At the DFT (PBEsol) level, V2ZrN (No. 129) (with the lattice vectors of ZrTa2N) (remark: doubtful) shows a resistivity ρ at 300 K of 129.9 μΩ·cm.
At the DFT (PBEsol) level, ZnPt2Rh (No. 123) shows a resistivity ρ at 300 K of 9.8 μΩ·cm.
At the DFT (r2SCAN) level, Al2YGe2 (No. 164) shows a resistivity ρ at 300 K of 18.1 μΩ·cm.
According to DFT (r2SCAN), Zn3AgY3Si2 (No. 189) has a resistivity ρ at 300 K of 36.7 μΩ·cm.
At the DFT (PBEsol) level, α′-InAg3 shows a resistivity ρ at 300 K of 5.1 μΩ·cm.
According to DFT (PBEsol), Nb2WTa2C5 (No. 156) has a resistivity ρ at 300 K of 54.9 μΩ·cm.
At the DFT (PBEsol) level, PdTiSi (No. 186) shows a resistivity ρ at 300 K of 48.1 μΩ·cm.
At the DFT (r2SCAN) level, TaYGe (No. 129) (with the lattice vectors of YZrGe) shows a resistivity ρ at 300 K of 86.1 μΩ·cm.